Computed values

Within DD-RSH-CAM, a germanium substitutional on hafnium in 1T-HfS$_2$ is found to have a minimum Ge–S interatomic distance in charge state +2 of 2.22 Å, a Ge dopant offset from the lattice site at q = +2 of 0.79 Å, a minimum Ge–S interatomic distance in charge state 0 of 2.41 Å, a Ge dopant offset from the lattice site at q = 0 of 0.01 Å, a minimum Ge–S interatomic distance in charge state -1 of 2.47 Å and a Ge dopant offset from the lattice site at q = -1 of 0.01 Å.
Within HSE06, a germanium substitutional on molybdenum in 2H-MoS$_2$ [P6$_3$/mmc] is found to have a minimum Ge–S interatomic distance in charge state -1 of 2.38 Å, a Ge dopant offset from the lattice site at q = -1 of 0.05 Å, a minimum Ge–S interatomic distance in charge state -2 of 2.38 Å and a Ge dopant offset from the lattice site at q = -2 of 0.03 Å.